[r2SCAN] Ag at the Σ9 (111)/(-1-15)[1-10] asymmetric tilt grain boundary in fcc Cu, one solute atom per 1.00 nm² (remark: only its sign was checked against measurements): ΔW_sep per solute atom (Rice-Wang), solute at the most stable site of either fracture surface, negative for embrittlement = -0.33 eV, areal change in separation energy caused by the solute, for the most favorable site on either fracture surface = -0.05 J m⁻²
[PBEsol] Ta at the Σ5 (310)/[001] symmetric tilt GB in body-centred cubic Mo, one solute atom per 0.78 nm² (remark: only its sign in r2SCAN was checked against measurements): ΔW_sep per solute atom (Rice-Wang), solute at the most stable site of either fracture surface, negative for embrittlement = 0.00 eV